triclinic TlHgInBr5Cl (space group P1) by DFT (r2SCAN) => avg. distance from Br to its 2 NNs 2.767 Å
orthorhombic Rb2IBrF2 (space group Cmcm) by hybrid DFT (HSE06) => avg. distance from Br to its 2 NNs 2.680 Å